Ra2Ba4Au3Sb3 (P-3m1), (01-13) slab
functional: r2SCAN+rVV10
surface energy per unit area: 0.60 J m-2

Mn2N3 (Cmc2_1)
functional: r2SCAN meta-GGA
remark: the magnetic order is undecided
net spin moment: 0.00 Bohr magnetons per atom

Mg3Be2(CN2)5 (C2/m), (11-2) slab
functional: r2SCAN meta-GGA
surface energy per unit area: 0.53 J m-2

CsRbKAuPb3Sn (Pc), (001) slab
functional: r2SCAN+rVV10
surface energy per unit area: 0.35 J m-2

Na15CaIn4O9F11 (Pm)
functional: r2SCAN meta-GGA
calculated density: 4.04 g/cm3
cohesive energy per atom: 4.09 eV/atom

Nb4SiC2 (Cmcm), (131) slab
functional: r2SCAN meta-GGA
surface energy per unit area: 2.27 J m-2

Mo2CoAs3 (Pnma)
functional: r2SCAN+rVV10
volume per atom: 15.3 Å^3/atom

Ca3Ru (R-3m)
functional: r2SCAN meta-GGA
ΔE_f: 0.02 eV/atom